Relaxed structures from a DFT study of the etch step (*O)2Si(OH)2 + HF(g) + NH3(g) → (*O)2SiF(OH) + H2O(g) + NH3(g) (HF replacing OH, with NH3 as the proton's relay) on α-quartz SiO2(0001) with 9.7 geminal silanols per nm²

They can include metastable forms and reference structures, such as a clean host or a free molecule. Learned potentials proposed many of the starting structures, and made any amorphous part.

A slab (H28O84Si35), relaxed in r2SCAN+rVV10 with the first 56 atoms held:
147
Lattice="12.8783 0 0 -6.4392 11.153 0 0 0 27.5" pbc="T T F"
O 4.898 0.035 6
H 0.004 0.703 6.009
O 0.299 1.628 6
H 8.283 2.296 6.009
O 8.578 3.221 6
H 3.683 3.89 6.009
O 3.978 4.815 6
H -0.916 5.483 6.009
O -0.621 6.408 6
H 7.363 7.076 6.009
O 7.658 8.001 6
H 2.764 8.669 6.009
O 3.058 9.595 6
H -1.836 10.263 6.009
H 6.634 0.006 6.192
H 2.035 1.599 6.192
H 10.314 3.192 6.192
H 5.714 4.786 6.192
H 1.115 6.379 6.192
H -3.484 7.972 6.192
H 4.794 9.565 6.192
O 7.541 0.274 6.441
O 2.942 1.867 6.441
O -1.658 3.46 6.441
O 6.621 5.053 6.441
O 2.022 6.647 6.441
O -2.578 8.24 6.441
O 5.701 9.833 6.441
Si 4.106 0.968 7.098
Si -0.493 2.562 7.098
Si 7.786 4.155 7.098
Si 3.187 5.748 7.098
Si -1.413 7.341 7.098
Si 6.866 8.935 7.098
Si 2.267 10.528 7.098
O 9.677 0.513 7.697
O 5.077 2.107 7.697
O 0.478 3.7 7.697
O 8.757 5.293 7.697
O 4.157 6.887 7.697
O -0.442 8.48 7.697
O -5.042 10.073 7.697
O -0.869 1.538 8.291
O 7.41 3.131 8.291
O 2.81 4.724 8.291
O -1.789 6.317 8.291
O 6.49 7.911 8.291
O 1.891 9.504 8.291
O -2.709 11.097 8.291
Si 10.744 0.739 8.89
Si 6.144 2.333 8.89
Si 1.545 3.926 8.89
Si -3.054 5.519 8.89
Si 5.225 7.113 8.89
Si 0.625 8.706 8.89
Si -3.974 10.299 8.89
O 6.638 0.912 9.466
O 2.02 2.507 9.485
O 10.293 4.103 9.496
O 5.694 5.691 9.487
O 1.1 7.287 9.487
O -3.506 8.88 9.486
O 4.794 10.481 9.494
O 10.047 1.572 10.084
O 5.466 3.16 10.098
O 0.859 4.756 10.089
O 9.138 6.363 10.093
O 4.561 7.956 10.099
O -0.065 9.54 10.088
O -4.652 11.134 10.097
Si 1.731 1.476 10.696
Si 10.003 3.061 10.698
Si 5.415 4.657 10.696
Si 0.811 6.249 10.691
Si -3.775 7.856 10.708
Si 4.528 9.45 10.71
Si -0.099 11.039 10.675
O 4.881 0.134 11.315
O 0.271 1.688 11.349
O -0.647 6.451 11.35
O 8.539 3.271 11.351
O 3.952 4.857 11.352
O 7.675 8.093 11.421
O 3.066 9.667 11.367
O 7.459 0.105 11.818
O 2.857 1.713 11.835
O -1.753 3.277 11.839
O 6.542 4.888 11.834
O 1.939 6.472 11.827
O -2.62 8.091 11.814
O 5.661 9.687 11.841
Si 4.171 1.025 12.459
Si -0.447 2.59 12.486
Si 7.843 4.193 12.481
Si 3.244 5.786 12.469
Si -1.335 7.388 12.475
Si 6.951 9.016 12.545
Si 2.339 10.599 12.47
O 9.797 0.587 12.966
O 5.212 2.148 12.994
O 0.597 3.715 12.985
O 8.916 5.272 13.006
O 4.306 6.884 12.974
O -0.245 8.461 12.979
O -4.884 10.104 13.113
O 3.79 0.146 13.748
O -0.864 1.726 13.782
O 7.394 3.336 13.783
O 2.805 4.928 13.774
O -1.782 6.536 13.773
O 6.468 8.126 13.808
O 1.909 9.747 13.777
Si 10.739 0.854 14.268
Si 6.178 2.391 14.263
Si 1.513 4.082 14.262
Si -3.019 5.626 14.276
Si 5.213 7.23 14.273
Si 0.67 8.832 14.263
Si -3.858 10.391 14.351
O 5.948 5.943 14.947
O -3.061 9.087 14.897
O 6.911 1.139 14.965
O 2.081 2.749 15.005
O -2.261 4.385 14.981
O 1.411 7.585 14.982
O 4.915 10.703 14.95
H 6.515 0.251 15.125
H 5.478 5.12 15.144
H 3.035 2.747 15.163
H 10.224 3.503 15.16
H 0.988 6.721 15.167
H -3.497 8.255 15.167
H 4.487 9.855 15.156
H 8.91 1.599 15.295
O 9.858 1.808 15.279
H -0.34 4.808 15.271
O 0.615 5.008 15.263
H 7.994 6.358 15.274
O 8.952 6.512 15.311
H 3.311 7.862 15.269
O 4.266 8.056 15.314
H -1.217 9.507 15.251
O -0.263 9.721 15.274
H 1.56 0.882 15.446
O 5.218 3.179 15.364
O -4.578 11.126 15.585
H 5.45 3.017 16.283

A slab (FH32NO84Si35), relaxed in r2SCAN+rVV10 with the first 56 atoms held:
153
Lattice="12.8783 0 0 -6.4392 11.153 0 0 0 27.5" pbc="T T F"
O 4.898 0.035 6
H 0.004 0.703 6.009
O 0.299 1.628 6
H 8.283 2.296 6.009
O 8.578 3.221 6
H 3.683 3.89 6.009
O 3.978 4.815 6
H -0.916 5.483 6.009
O -0.621 6.408 6
H 7.363 7.076 6.009
O 7.658 8.001 6
H 2.764 8.669 6.009
O 3.058 9.595 6
H -1.836 10.263 6.009
H 6.634 0.006 6.192
H 2.035 1.599 6.192
H 10.314 3.192 6.192
H 5.714 4.786 6.192
H 1.115 6.379 6.192
H -3.484 7.972 6.192
H 4.794 9.565 6.192
O 7.541 0.274 6.441
O 2.942 1.867 6.441
O -1.658 3.46 6.441
O 6.621 5.053 6.441
O 2.022 6.647 6.441
O -2.578 8.24 6.441
O 5.701 9.833 6.441
Si 4.106 0.968 7.098
Si -0.493 2.562 7.098
Si 7.786 4.155 7.098
Si 3.187 5.748 7.098
Si -1.413 7.341 7.098
Si 6.866 8.935 7.098
Si 2.267 10.528 7.098
O 9.677 0.513 7.697
O 5.077 2.107 7.697
O 0.478 3.7 7.697
O 8.757 5.293 7.697
O 4.157 6.887 7.697
O -0.442 8.48 7.697
O -5.042 10.073 7.697
O -0.869 1.538 8.291
O 7.41 3.131 8.291
O 2.81 4.724 8.291
O -1.789 6.317 8.291
O 6.49 7.911 8.291
O 1.891 9.504 8.291
O -2.709 11.097 8.291
Si 10.744 0.739 8.89
Si 6.144 2.333 8.89
Si 1.545 3.926 8.89
Si -3.054 5.519 8.89
Si 5.225 7.113 8.89
Si 0.625 8.706 8.89
Si -3.974 10.299 8.89
O 10.324 4.093 9.444
O 6.598 0.914 9.498
O 2.053 2.534 9.524
O 5.7 5.696 9.489
O 1.1 7.285 9.478
O -3.521 8.875 9.495
O 4.815 10.486 9.496
O 10.042 1.574 10.081
O 5.471 3.174 10.102
O 0.802 4.76 10.059
O 9.159 6.344 10.106
O 4.514 7.942 10.07
O -0.052 9.548 10.1
O -4.625 11.149 10.1
Si 1.779 1.483 10.723
Si 10.017 3.078 10.659
Si 5.416 4.67 10.703
Si 0.747 6.249 10.667
Si -3.797 7.84 10.708
Si 4.479 9.431 10.675
Si -0.096 11.039 10.721
O 8.562 3.355 11.294
O -0.701 6.533 11.311
O 7.6 8.001 11.338
O 3.005 9.681 11.267
O 4.913 0.105 11.441
O 0.308 1.687 11.362
O 3.951 4.889 11.36
O 7.489 0.141 11.834
O -1.731 3.294 11.791
O 6.537 4.916 11.844
O 1.844 6.419 11.836
O 2.901 1.696 11.877
O -2.693 8.108 11.861
O 5.564 9.576 11.865
Si -0.426 2.631 12.449
Si 2.356 10.574 12.445
Si 7.878 4.254 12.453
Si 3.181 5.797 12.453
Si -1.37 7.424 12.491
Si 6.864 8.86 12.49
Si 4.166 0.974 12.585
O 0.624 3.757 12.93
O 4.131 7.004 12.933
O 9.892 0.485 12.963
O 8.922 5.344 13.008
O -0.319 8.52 13.041
O -4.993 9.984 13.009
O 5.201 2.034 13.237
O 7.477 3.324 13.704
O 1.955 9.656 13.703
O 3.632 0.057 13.808
O -0.846 1.794 13.765
O 2.815 4.921 13.786
O -1.763 6.525 13.764
O 6.436 7.934 13.76
Si 5.058 7.25 14.238
Si 10.8 0.864 14.252
Si 6.355 2.361 14.332
Si 1.504 4.072 14.25
Si -2.996 5.618 14.305
Si 0.68 8.841 14.283
Si -4.109 10.377 14.295
O 7.175 1.097 14.895
O -2.223 4.311 14.874
H 4.544 5.25 14.873
H 1.61 1.889 14.964
O 2.068 2.76 15.006
O 5.332 5.81 14.961
O 1.378 7.562 14.984
O 5.134 10.781 14.961
H 6.823 0.179 15.091
H 10.229 3.466 15.119
H 0.952 6.693 15.14
O -3.661 9.059 15.112
H 4.713 9.913 15.15
O 1.43 0.238 15.226
H 8.916 1.507 15.247
H -0.35 4.803 15.239
O 0.605 5.011 15.242
O 4.276 8.277 15.243
O 9.872 1.721 15.283
H 3.319 8.107 15.307
O -0.007 9.858 15.331
H -5.96 11.15 15.265
H -3.975 7.294 15.371
O 9.052 6.337 15.479
O 5.668 3.137 15.605
H 5.898 4.075 15.682
H -3.029 9.319 15.844
H -0.849 9.828 15.89
H 3.104 1.731 16.366
H 4.673 2.042 16.706
F -2.033 10.125 16.708
H 4.113 0.378 16.832
N 3.881 1.437 16.966
H 3.627 1.6 17.934

A slab (FH32NO84Si35), relaxed in r2SCAN+rVV10 with the first 56 atoms held:
153
Lattice="12.8783 0 0 -6.4392 11.153 0 0 0 27.5" pbc="T T F"
O 4.898 0.035 6
H 0.004 0.703 6.009
O 0.299 1.628 6
H 8.283 2.296 6.009
O 8.578 3.221 6
H 3.683 3.89 6.009
O 3.978 4.815 6
H -0.916 5.483 6.009
O -0.621 6.408 6
H 7.363 7.076 6.009
O 7.658 8.001 6
H 2.764 8.669 6.009
O 3.058 9.595 6
H -1.836 10.263 6.009
H 6.634 0.006 6.192
H 2.035 1.599 6.192
H 10.314 3.192 6.192
H 5.714 4.786 6.192
H 1.115 6.379 6.192
H -3.484 7.972 6.192
H 4.794 9.565 6.192
O 7.541 0.274 6.441
O 2.942 1.867 6.441
O -1.658 3.46 6.441
O 6.621 5.053 6.441
O 2.022 6.647 6.441
O -2.578 8.24 6.441
O 5.701 9.833 6.441
Si 4.106 0.968 7.098
Si -0.493 2.562 7.098
Si 7.786 4.155 7.098
Si 3.187 5.748 7.098
Si -1.413 7.341 7.098
Si 6.866 8.935 7.098
Si 2.267 10.528 7.098
O 9.677 0.513 7.697
O 5.077 2.107 7.697
O 0.478 3.7 7.697
O 8.757 5.293 7.697
O 4.157 6.887 7.697
O -0.442 8.48 7.697
O -5.042 10.073 7.697
O -0.869 1.538 8.291
O 7.41 3.131 8.291
O 2.81 4.724 8.291
O -1.789 6.317 8.291
O 6.49 7.911 8.291
O 1.891 9.504 8.291
O -2.709 11.097 8.291
Si 10.744 0.739 8.89
Si 6.144 2.333 8.89
Si 1.545 3.926 8.89
Si -3.054 5.519 8.89
Si 5.225 7.113 8.89
Si 0.625 8.706 8.89
Si -3.974 10.299 8.89
O 4.819 10.469 9.438
O 6.607 0.915 9.501
O 2.015 2.514 9.507
O 10.284 4.092 9.478
O 5.701 5.701 9.504
O 1.092 7.285 9.48
O -3.493 8.884 9.491
O 10.071 1.56 10.103
O 5.456 3.17 10.086
O 0.861 4.771 10.093
O 9.162 6.359 10.103
O 4.531 7.948 10.082
O -0.055 9.539 10.098
O -4.665 11.135 10.086
Si 4.503 9.453 10.648
Si 1.731 1.468 10.709
Si 10.016 3.061 10.693
Si 5.418 4.656 10.706
Si 0.829 6.264 10.703
Si -3.761 7.855 10.707
Si -0.118 11.031 10.709
O 3.035 9.723 11.251
O 4.864 0.073 11.378
O 0.27 1.676 11.371
O 8.554 3.244 11.353
O 3.965 4.867 11.378
O -0.606 6.494 11.412
O 7.655 8.064 11.369
O -1.726 3.313 11.814
O 6.553 4.861 11.84
O 1.986 6.517 11.803
O -2.627 8.099 11.837
O 5.612 9.673 11.798
O 7.445 0.107 11.853
O 2.855 1.675 11.852
Si 2.351 10.586 12.428
Si 4.154 0.983 12.515
Si -0.431 2.622 12.479
Si 7.844 4.149 12.489
Si 3.267 5.82 12.484
Si -1.331 7.423 12.525
Si 6.92 9.009 12.456
O -4.919 10.136 12.947
O 9.82 0.55 12.97
O 5.209 2.083 13.025
O 0.646 3.708 12.984
O 8.919 5.234 13.004
O 4.351 6.899 12.992
O -0.283 8.509 13.089
O 2.01 9.645 13.687
O 3.702 0.115 13.807
O -0.902 1.806 13.795
O 7.401 3.274 13.776
O 2.786 5.007 13.791
O -1.826 6.568 13.805
O 6.49 8.199 13.784
Si 10.724 0.899 14.268
Si 6.082 2.503 14.328
Si 1.55 4.086 14.276
Si -3.068 5.654 14.287
Si 5.259 7.277 14.282
Si 0.756 8.824 14.302
Si -4.066 10.48 14.278
O 2.299 2.865 15.016
O 6.022 6.047 15.001
O 1.442 7.534 14.99
O 5.016 10.804 14.989
O -2.321 4.439 15.052
H 1.017 6.663 15.137
H -3.878 8.277 15.091
O 1.483 0.333 15.217
O 6.589 1.282 15.249
H 1.898 1.985 15.182
O 5.187 3.567 15.194
H 10.164 3.557 15.209
H 5.608 5.163 15.154
H 7.893 6.339 15.234
O -3.585 9.212 15.153
H 4.621 9.925 15.159
H 0.532 0.127 15.258
H 8.861 1.626 15.325
O 9.813 1.806 15.284
H 4.251 3.331 15.314
H -0.349 4.791 15.254
O 0.606 4.983 15.271
O 8.846 6.561 15.251
H 3.379 7.939 15.291
O 4.327 8.162 15.294
H 0.041 10.697 15.271
O 0.043 9.728 15.438
H 5.997 1.198 16.153
H -2.665 9.594 16.729
H -1.073 9.377 17.048
F 5.195 1.037 17.162
H -1.671 10.944 17.326
N -1.916 9.841 17.389
H -2.151 9.548 18.329
